Calculated properties

amorphous phase of In-Ga-Zn-O with 3:1:1 cation stoichiometry, In atom (bonded to 5 O at 2.08 to 2.23 Å), pristine structure from quench run 4 by r2SCAN with semicore states (remark: such values missed their lab check, which had only other elements; a learned potential made the glass) -> C_Q(¹¹⁵In) 250 MHz
non-crystalline InGaZnO₄, In atom (bonded to 5 O; 3.99 Å from the defect) at an O vacancy (charge 0; the missing O was bonded to 2 In and 2 Zn; nearest metals In at 1.7 Å, Zn at 1.8 Å, In at 2.4 Å, Ga at 3.0 Å and Zn at 3.5 Å) by r2SCAN (remark: such values missed their lab check, which had only other elements; a learned potential made the glass; includes a lasting rearrangement of the glass) -> C_Q(¹¹⁵In) -285 MHz, EFG asymmetry parameter η 0.80
indium gallium oxide (amorphous, 2 In per 1 Ga), In atom (bonded to 6 O; 3.02 Å from the defect) at interstitial H (charge -1; as H on metal; nearest metals In at 1.8 Å, In at 2.2 Å, In at 2.5 Å, In at 3.0 Å and In at 3.2 Å) by HSE06 on r2SCAN geometries (remark: such values missed their lab check, which had only other elements; a learned potential made the glass; usually not the lowest form at this charge; includes a lasting rearrangement of the glass) -> C_Q(¹¹⁵In) 145 MHz
amorphous In-Zn oxide (In:Zn = 1:1), In atom (bonded to 6 O at 2.13 to 2.36 Å), defect-free, quenched sample 2 by r2SCAN with semicore states (remark: such values missed their lab check, which had only other elements; a learned potential made the glass) -> C_Q(¹¹⁵In) -222 MHz
amorphous In2O3, In atom (bonded to 5 O; 3.99 Å from the defect) at an O vacancy holding one H (charge +1; as H on metal; the missing O was bonded to 3 In; nearest metals In at 1.9 Å, In at 2.0 Å, In at 2.9 Å, In at 3.6 Å and In at 3.7 Å) by LAK on r2SCAN geometries (remark: such values missed their lab check, which had only other elements; a learned potential made the glass) -> C_Q(¹¹⁵In) 230 MHz
amorphous phase of In-Ga-Zn-O with 5:1:6 cation stoichiometry, In atom (neighbours O at 2.02, 2.05, 2.13 and 2.13 Å; nearest metal Zn at 3.04 Å; 2.29 Å from the defect) at an O vacancy (charge +2; the missing O was bonded to 1 In, 1 Ga and 2 Zn; nearest metals Zn at 2.0 Å, Ga at 2.1 Å, In at 2.3 Å, Zn at 2.8 Å and Zn at 3.0 Å) by HSE06 on r2SCAN geometries (remark: such values missed their lab check, which had only other elements; a learned potential made the glass) -> C_Q(¹¹⁵In) 626 MHz, EFG asymmetry parameter η 0.32
amorphous phase of In-Ga-Zn-O with 5:1:3 cation stoichiometry, In atom (bonded to 6 O at 2.13 to 2.34 Å) (the lower in coupling of 2 such), pristine structure from quench run 2 by HSE06 on r2SCAN geometries (remark: such values missed their lab check, which had only other elements; a learned potential made the glass) -> C_Q(¹¹⁵In) -133 MHz
amorphous phase of In-Ga-Zn-O with 2:1:1 cation stoichiometry, In atom (bonded to 5 O at 2.04 to 2.33 Å), pristine structure from quench run 4 by r2SCAN (remark: such values missed their lab check, which had only other elements; a learned potential made the glass) -> C_Q(¹¹⁵In) 200 MHz, EFG asymmetry parameter η 0.77
amorphous In-Ga-Zn oxide (In:Ga:Zn = 1:1:2), In atom (bonded to 6 O at 2.12 to 2.27 Å), defect-free, quenched sample 5 by r2SCAN with semicore states (remark: such values missed their lab check, which had only other elements; a learned potential made the glass; the sign means little, as η is near 1) -> C_Q(¹¹⁵In) -217 MHz
amorphous phase of In-Ga-Zn-O with 3:2:1 cation stoichiometry, In atom (bonded to 6 O at 2.12 to 2.37 Å), pristine structure from quench run 1 by r2SCAN (remark: such values missed their lab check, which had only other elements; a learned potential made the glass) -> C_Q(¹¹⁵In) 286 MHz, EFG asymmetry parameter η 0.45
indium zinc oxide (amorphous, 2 In per 1 Zn), In atom (bonded to 5 O; 3.90 Å from the defect) at an O vacancy holding one H (charge +1; as H on metal; the missing O was bonded to 4 In; nearest metals In at 2.1 Å, In at 2.2 Å, In at 2.6 Å, In at 3.0 Å and In at 3.5 Å) by r2SCAN (remark: such values missed their lab check, which had only other elements; a learned potential made the glass) -> C_Q(¹¹⁵In) -113 MHz, EFG asymmetry parameter η 0.08
indium gallium oxide (amorphous, 3 In per 1 Ga), In atom (bonded to 5 O at 2.10 to 2.24 Å), pristine structure from quench run 2 by r2SCAN with semicore states (remark: such values missed their lab check, which had only other elements; a learned potential made the glass) -> C_Q(¹¹⁵In) 297 MHz